diuranium pentoxide [No. 55] by DFT-r2SCAN → site magnetic moment (max.) 0.89 Bohr magnetons, magnetisation μ0M 0.00 T, energy of the lowest non-ferromagnetic order relative to the ferromagnetic state -12 meV per magnetic atom
GaNdSb2 (118) [No. 122] by DFT-r2SCAN → surface energy per unit area 0.74 J/m^2
Sc2Te (101) [No. 62] by r²SCAN+rVV10 → surface energy per unit area 1.16 J/m^2
KPb2C2O6F (0001) [No. 194] by the study of adsorption in HSE06+D4 (starting from r²SCAN+rVV10's structures) → adsorption energy E_ads of H2O calculated using HSE06 with the D4 dispersion correction -0.41 eV
Cs2GeTe3O12 [R-3m], (10-14) surface by DFT-r2SCAN (remark: may be polar) → surface energy per unit area 1.26 J/m^2
PbHf3C2 [No. 194] by DFT-r2SCAN → atomic volume 16.1 Å3/atom
CrMn2O5 [No. 2] by DFT-HSE06 → magnetization M 0.50 Bohr magnetons per atom
Al2BaTe4 [No. 125] by r²SCAN with spin-orbit coupling → spin splitting at the top of the valence band with the r2SCAN meta-GGA 0.000 meV, linear spin-splitting coefficient at the valence band maximum (r2SCAN) 0.00 eV Å, relative weight of the Rashba component in the r2SCAN valence-band-edge spin texture 0.00 %, r2SCAN spin splitting at the conduction band minimum 0.000 meV, r2SCAN k-linear spin-splitting coefficient at the CBM 0.00 eV Å
ZnIrTi (0001) [No. 194] by DFT-r2SCAN → surface energy per unit area 1.77 J/m^2
Al2Hf5C3 [No. 166], temperature: 1600 by PET-MAD, by classical dynamics at 300 K → coefficient of linear thermal expansion (CLTE) at 300 K from MD simulations using a universal machine-learning potential 8.8 ×10⁻⁶ K⁻¹
Mo6BaTe3S3 [No. 174] by r²SCAN+rVV10 → K0 47 GPa
gadolinium indate [No. 185] by r²SCANh (remark: the magnetic order is undecided) → site magnetic moment (max.) 6.89 Bohr magnetons, magnetisation μ0M 0.38 T, energy of the lowest non-ferromagnetic order relative to the ferromagnetic state -2 meV per magnetic atom
V36C24N [No. 25], no spin by DFT-r2SCAN → formation energy per atom -0.55 eV per atom
bismuth(III) sulfide [No. 166] by DFT-HSE06 → calculated Eg 1.28 eV [measured: Bi2S3 (orthorhombic, Pnma): band gap = 1.3 eV]
Cd2Ag [No. 225] by DFT-r2SCAN → calculated Eg 0.00 eV
MnCoAs [Pnma], (101) surface by DFT-r2SCAN → surface energy per unit area 1.29 J/m^2